Computed values

RbGaSnF6 in P3
functional: HSE06
computed minimum direct band gap: 6.02 eV
computed energy gap including spin-orbit interaction: 5.79 eV
computed minimum direct band gap with spin-orbit coupling: 5.97 eV

RbPbSmBr6 in P-31c
functional: HSE06
remark: 4f levels left out
computed minimum direct band gap: 5.02 eV